HfZrN2 (Pmmn, #59) by DFT-PBE -> DOS near EF (about ±0.2 eV) 0.266 states/eV per atom
MnP-type FeP (Pnma), -1% biaxial strain in the (001) plane by DFT-PBEsol (remark: not the ground state) -> DOS near EF (about ±0.2 eV) 0.429 states/eV per atom, spin polarization near the Fermi level -34.59 %, maximum local spin moment 0.353 μB, strain energy per atom 2.890 meV atom⁻¹, average in-plane stress (tensile positive) -4.411 GPa; vs expt.: unstrained FeP (MnP type, Pnma): ordered moment = 0.41 μB (for Fe, double helix)
Ti3VSi4 (Pmmm, #47), -3% biaxial strain in the (010) plane by optB86b-vdW -> DOS near EF (about ±0.2 eV) 0.641 states/eV per atom
SnSiGe2 (R3m, #160), -1.2% uniaxial strain along [0001] by DFT-PBEsol -> DOS near EF (about ±0.2 eV) 0.063 states/eV per atom, strain energy per atom 1.231 meV atom⁻¹, longitudinal stress in uniaxial tension (+) or compression (−) -1.424 GPa
TaWC2 (P4/mmm, #123), on the lattice of TaNbC2 by SCAN -> DOS near EF (about ±0.2 eV) 0.403 states/eV per atom, average vF 8.356 10⁵ m/s
Fe5Pt2Ni3 (P4/mmm, #123), +0.5% biaxial strain in the (001) plane by WC -> DOS near EF (about ±0.2 eV) 0.733 states/eV per atom, spin polarization near the Fermi level -47.79 %, maximum local spin moment 2.748 μB
ZrTaPtZn (P4mm, #99) by DFT-PBE -> DOS near EF (about ±0.2 eV) 0.910 states/eV per atom, average vF 3.827 10⁵ m/s
AlNi (R-3m, #166), on the lattice of AlCu by AM05 -> DOS near EF (about ±0.2 eV) 0.497 states/eV per atom, average vF 5.366 10⁵ m/s, maximum local spin moment 0.000 μB
NbWS4, sheet, +1% uniaxial strain in its plane, at right angles to a shortest lattice vector by GFN1-xTB (tight binding) -> DOS near EF (about ±0.2 eV) 0.800 states/eV per atom, strain energy per atom 0.831 meV atom⁻¹, 2D uniaxial stress σ (positive in tension) 0.715 N/m
ZrCd2 (I4/mmm, #139) by DFT-PBEsol -> DOS near EF (about ±0.2 eV) 0.608 states/eV per atom, average vF 5.634 10⁵ m/s
Zr3Fe4Sb2 (P-62m, #189) by SCAN (remark: doubtful: the average over energy may be far from the value at the Fermi level itself, and can even change the other way) -> DOS near EF (about ±0.2 eV) 0.760 states/eV per atom
WMo (Cmmm) by DFT-PBE -> DOS near EF (about ±0.2 eV) 0.542 states/eV per atom
α-moly disilicide, -1.5% biaxial strain in the (110) plane by DFT-PBE -> DOS near EF (about ±0.2 eV) 0.081 states/eV per atom, strain energy per atom 10.75 meV atom⁻¹, average in-plane stress (tensile positive) -8.640 GPa
YAu2Si2 (I4/mmm, #139) by DFT-PBE -> DOS near EF (about ±0.2 eV) 0.240 states/eV per atom
Sc4Ir2InAl (Pmmm, #47) by LAK -> DOS near EF (about ±0.2 eV) 0.462 states/eV per atom
Ti2CrN3 (P-3m1, #164) by DFT-r2SCAN -> DOS near EF (about ±0.2 eV) 0.405 states/eV per atom, spin polarization near the Fermi level 4.29 %, maximum local spin moment 2.487 μB